First-principles data

| formula | symmetry | functional | valence-band-edge valley splitting calculated with r²SCAN [meV] |
|---|---|---|---|
| NaPbBiTe3 | Cm | r2SCAN with spin-orbit coupling | 0.000 |